First-principles data

At the r²SCAN on HSE06 geometries level, a Mg–Al defect pair (Mg_Ga–Al_Ga) in monoclinic gallium sesquioxide (charge +1, spin 1, on the Ga site with 6 O at a mean 2.00 Å and the Ga site with 6 O at a mean 2.00 Å, about C1 symmetry, nucleus: Ga with 6 O at 1.93 to 2.11 Å, 2.11 Å from the atom with the most spin) shows a CQ(⁶⁹Ga) of 17.8 MHz and a Voronoi spin population of the atom of -0.007 electrons.
According to PBEsol on HSE06 geometries, Pd on Ga's site in wurtzite GaN [P63mc] (charge -1, spin 1, about Cs symmetry, nucleus: Ga with 4 N at 1.95 to 1.96 Å, 5.13 Å from the atom with the most spin) has a CQ(⁶⁹Ga) of 0.30 MHz and a Voronoi spin population of the atom of 0.004 electrons.